DFT results

r2SCAN+rVV10 run on Ba4BiBr3 (space group Cmmm) finished: spectral reflectance R(λ) at 450 nm = 18 %, spectral reflectance R(λ) at 550 nm = 17 %, spectral reflectance R(λ) at 633 nm = 11 %, spectral reflectance R(λ) at 650 nm = 11 %
r2SCAN meta-GGA run on Au6 Mg1 Sc5 (space group Immm, #71) finished: spectral reflectance R(λ) at 450 nm = 30 %, spectral reflectance R(λ) at 550 nm = 38 %, spectral reflectance R(λ) at 633 nm = 52 %, spectral reflectance R(λ) at 650 nm = 55 %
r2SCAN meta-GGA run on La3Pd4Al4 (space group Immm) finished: spectral reflectance R(λ) at 450 nm = 52 %, spectral reflectance R(λ) at 550 nm = 52 %, spectral reflectance R(λ) at 633 nm = 55 %, spectral reflectance R(λ) at 650 nm = 56 %
r2SCAN meta-GGA run on Al1 Cu1 Mg14 (space group P-6m2, #187) finished: spectral reflectance R(λ) at 450 nm = 89 %, spectral reflectance R(λ) at 550 nm = 89 %, spectral reflectance R(λ) at 633 nm = 89 %, spectral reflectance R(λ) at 650 nm = 89 %
r2SCAN meta-GGA run on B1 Ga1 Ru2 (space group Cmcm, #63) finished: spectral reflectance R(λ) at 450 nm = 52 %, spectral reflectance R(λ) at 550 nm = 50 %, spectral reflectance R(λ) at 633 nm = 53 %, spectral reflectance R(λ) at 650 nm = 52 %
r2SCAN meta-GGA run on La3RuN (space group Pnma) finished: spectral reflectance R(λ) at 450 nm = 47 %, spectral reflectance R(λ) at 550 nm = 47 %, spectral reflectance R(λ) at 633 nm = 49 %, spectral reflectance R(λ) at 650 nm = 49 %
r2SCAN meta-GGA run on B2 Ir1 Ta2 (space group Immm, #71) finished: spectral reflectance R(λ) at 450 nm = 50 %, spectral reflectance R(λ) at 550 nm = 55 %, spectral reflectance R(λ) at 633 nm = 57 %, spectral reflectance R(λ) at 650 nm = 57 %
r2SCAN meta-GGA run on Mg5PdIn2 (space group I4/mmm) finished: spectral reflectance R(λ) at 450 nm = 78 %, spectral reflectance R(λ) at 550 nm = 80 %, spectral reflectance R(λ) at 633 nm = 80 %, spectral reflectance R(λ) at 650 nm = 80 %
r2SCAN meta-GGA run on Nb1 V1 W4 (space group P4/mmm, #123) finished: spectral reflectance R(λ) at 450 nm = 55 %, spectral reflectance R(λ) at 550 nm = 55 %, spectral reflectance R(λ) at 633 nm = 57 %, spectral reflectance R(λ) at 650 nm = 58 %
r2SCAN meta-GGA run on Sc2 Se3 Y1 (space group Immm, #71) finished: spectral reflectance R(λ) at 450 nm = 11 %, spectral reflectance R(λ) at 550 nm = 43 %, spectral reflectance R(λ) at 633 nm = 60 %, spectral reflectance R(λ) at 650 nm = 63 %
r2SCAN meta-GGA run on Fe3 Sc1 Ta2 (space group P4/mmm, #123) finished: spectral reflectance R(λ) at 450 nm = 53 %, spectral reflectance R(λ) at 550 nm = 52 %, spectral reflectance R(λ) at 633 nm = 52 %, spectral reflectance R(λ) at 650 nm = 52 %
r2SCAN meta-GGA run on Ba1 Ge1 Pt1 Si2 (space group I4mm, #107) finished: spectral reflectance R(λ) at 450 nm = 48 %, spectral reflectance R(λ) at 550 nm = 45 %, spectral reflectance R(λ) at 633 nm = 48 %, spectral reflectance R(λ) at 650 nm = 50 %